First-principles data

Formula	Case	Theory	Cadmium–ring nitrogen bond length [Å]	Shortest Cd–O(aqua) bond length [Å]	Cd–H2O bond length (max) [Å]
[Cd(C₃H₄N₂)₂(H₂O)₄]²⁺ in aqueous solution	octahedral, singlet, ligand bound by 2 ring N, protonated at ring N ×2; ligand, in any protonation state: imidazole	B3LYP-D4/C-PCM with no outer waters	2.264	2.400	2.413